With r2SCAN meta-GGA, we obtain for scandium zirconium nitride (ScZr2N2) [Immm, #71] a calculated band gap of 0.00 eV.

Calculations on LaGeS3 [P21/c, #14] with HSE06, on the structure from r²SCANh yield an ε_∞ (HSE06) of 5.98.

Calculations on zinc sulphate [Cmcm, #63] with HSE06 hybrid DFT yield a phonon thermal conductivity along a at 300 K from the BTE with HSE06 force constants of 2.19 W/(m K), a κ_ph,b (300 K, HSE06 BTE) of 1.80 W/(m K), a c-axis κ_l at T = 300 K obtained by solving the BTE at the HSE06 level of 1.57 W/(m K), a phonon mean free path at 50% cumulative lattice thermal conductivity at 300 K (BTE, HSE06) of 3.9 nm, an orientation-averaged phonon thermal conductivity at 300 K excluding phonon-isotope scattering (BTE with the HSE06 hybrid functional) of 1.87 W/(m K) and a fractional four-phonon scattering rate Γ_4/Γ_tot of heat-carrying phonons at 300 K from the HSE06 Boltzmann transport equation (BTE) of 21.1 %.

Calculations on Nb12GaSn3 intermetallic [Pmmm, #47] with r2SCAN meta-GGA yield a root mean square Fermi velocity of 2.08 10⁵ m/s, an unscreened plasma frequency along a of 3.05 eV, a plasma frequency ω_p along b of 2.98 eV and an ω_p,c of 3.09 eV.

With r²SCAN+rVV10, we obtain for CdSb2S4 [C2/m, #12] a phonon mean free path at 50% cumulative lattice thermal conductivity at 300 K (BTE, r2SCAN) of 21.0 nm and a four-phonon scattering rate of heat-carrying phonons normalized to their total rate at 300 K (Boltzmann equation, r2SCAN functional) of 6.7 %.

With BSE on r²SCAN, we obtain for Rb2PdCl3F [Amm2, #38] a F K-edge linear dichroism of 3.51 Mb and a Bethe-Salpeter exciton binding energy E_b of the first F 1s absorption peak of 3.0 eV.

With r2SCAN meta-GGA, we obtain for yttrium rhodium silicide (YRhSi) [Pnma, #62] a lowest principal value of ρ_e-ph at 300 K from r2SCAN with any correction for spin-orbit interaction of 35.88 μΩ·cm.

With r2SCAN meta-GGA, we obtain for Co3PdO6 [P2/m] a formation energy from the elements of -1.00 eV atom⁻¹.

Calculations on CdAlON [Pmc21] with r2SCAN meta-GGA yield a bulk modulus B_0 of 152 GPa.

Calculations on Zr4Rh7Si6 [Im-3m] with r2SCAN meta-GGA yield an intrinsic London penetration depth from r²SCAN, with any correction for spin-orbit coupling of 114 nm, a coherence length ξ of the defect-free superconductor from r2SCAN, with any correction for spin-orbit interaction of 1148 nm, an electron–phonon coupling constant times mean square phonon energy (r2SCAN, including any spin–orbit correction) of 192 meV² and a logarithmic average phonon frequency ω_log of 17.8 meV.

Calculations on inverse spinel nickel gallate [Imma, #74] with HSE06, on the structure from r²SCAN+U yield a high-frequency dielectric constant ε_∞ of 3.90.

With r2SCAN meta-GGA, we obtain for Co2Al3 intermetallic [I4/mmm, #139] (remark: the magnetic order is undecided) a net magnetization of 0.00 Bohr magnetons per atom.